DFT results

DFT-LDA predicts that CaMg2S3 (Immm) (remark: doubtful: it includes the strain energy of another functional's geometry) has a formation energy of -1.81 eV per atom.
r²SCAN predicts that ScB2C (Pmma) has a lattice constant a of 5.897 Å, a lattice constant b of 3.225 Å and a lattice constant c of 4.096 Å.
r²SCAN gives In4NAs3 (P2_1) a lattice constant a of 7.135 Å, a lattice constant b of 7.128 Å and a lattice constant c of 7.147 Å.
GGA-PBEsol gives Ba2IrAu (R3m) a volume of 36.7 Å³ per atom.
r²SCAN+D3(BJ) gives HfSnS2SeTe (P1) a density of 5.987 g/cm³, a mean distance to the nearest neighbour of 2.605 Å, a lattice constant a of 7.360 Å, a lattice constant b of 7.388 Å, a lattice constant c of 7.509 Å and a mean distance from Hf to its 6 nearest neighbours of 2.668 Å.
r²SCAN gives K2TlAgH4 (Imm2) (remark: doubtful: the cell and its end members may not have kept one structure) an energy of mixing from Tl3AgH4 and K3AgH4 in the Imm2 structure of -114.5 meV/atom.
r²SCAN gives a (100)-oriented slab of CoZnSn (slab thickness of about 10 Å, indexed in the ordered cell, Co atoms nearest the surface replaced with Fe) (remark: doubtful) a density of states within about 0.2 eV of the Fermi level of 0.506 states/eV per atom, a spin polarisation near the Fermi level of -9.82 % and a largest spin moment on one atom of 2.832 μB.
HSE gives the (100) facet of CsRb2MgBr5 (Immm) (10.5 Å thick) a surface energy of 0.15 J/m².
SevenNet-0 (machine-learned potential) gives V_S[0] (site 2 of 3) in zirconium disulfide (C2/m) (S-rich environment, 36 atoms per supercell) a formation energy of 1.82 eV.
HISS predicts that In2GaAl3N6 (R3) has a theoretical widest gap near the Fermi level of 3.519 eV and a theoretical gap between filled and empty levels of 3.519 eV.
r²SCAN gives the (010) surface of α-OsP4 (P21/c) (4.7 Å film) an electron affinity of 5.07 eV.
GGA-PBEsol predicts that CaMg3Nb2N6 (P1) has a volume of 12.9 Å³ per atom.
GGA-PBEsol predicts that the (11-20) facet of rhombohedral neodymium oxyfluoride (R-3m) (5.9 Å thick) (remark: doubtful: the run may have ended in a false, metastable or unconverged electronic or spin state) has an electron affinity of 2.58 eV.
OFR2 predicts that Ga substituting for Zn in ZnTa2N4 (I41/amd) (1 in 4) (remark: doubtful: it includes the strain energy of another functional's geometry) has a substitution energy of -0.55 eV.
r²SCAN gives the (100) surface of BaRuP (P4/nmm) (4.0 Å film) a work function of 3.48 eV.
r²SCAN predicts that Cd substituting for Ag in Zr2AgIn (P4/mmm) (1 in 8) has a lattice constant a of 3.138 Å, a lattice constant c of 8.498 Å, a mean distance from the doped site to its 12 nearest neighbours of 3.071 Å and a change in volume per atom of 0.492 %.